First-principles data

the 12-cation-layer rutile (P42/mnm) TiO2(001) slab in vacuum (zero adsorbate coverage) was studied in r2SCAN+rVV10 (remark: not checked against measurements; these methods wrongly put other TiO2 phases below rutile), where its relative energy with respect to the bulk rutile phase (P42/mnm) equals 369.5 meV per cation.